compound	system	theory	remark	final-state contribution to the Zn 2p3/2 core-level shift relative to the substrate peak [eV]
hydroxylated wurtzite ZnO(0001), with 5.6 bridging OH per nm²	surface Zn atom (bonded to 4 O, and to Cl of the adsorbate; 1.0 Å below the adsorbate-free surface's top heavy atom) beside the adsorbed product of the step O-H* + MoO2Cl2 → O-MoO2Cl* + HCl, coverage 0.92 per nm²	r²SCAN ΔSCF on r²SCAN+rVV10 geometries	its lab check passed, but had no case like this; the slab has an unscreened polarization field; the product may have lower forms	0.26